r2SCAN with HSE06 band edges predicts that ScPd deposited on c-BN(110) (remark: this method failed its lab check) has a barrier height Φ$_{Bn}$ of 2.91 eV and a barrier height Φ$_{Bp}$ of 2.87 eV.

r2SCAN with HSE06 band edges predicts that Ti$_{5}$Si$_{3}$ deposited on GaN(10$\bar{1}$0) (remark: this method failed its lab check) has a barrier height Φ$_{Bn}$ of 0.77 eV and a barrier height Φ$_{Bp}$ of 2.38 eV.

r2SCAN+rVV10 predicts that a film of orthorhombic YF₃(101) on orthorhombic Ag₂BaSnSe₄(001) has an interface separation energy of 0.41 J/m2, a shortest distance across the interface of 2.52 Å and an interface dipole of -0.50 eV.

r2SCAN+rVV10 gives wurtz-stannite Cu$_{2}$HgSiSe$_{4}$(110)/tetragonal ZrO$_{2}$(101) an interface separation energy of 0.37 J/m2, a shortest distance across the interface of 1.99 Å and an interface dipole of 0.03 eV.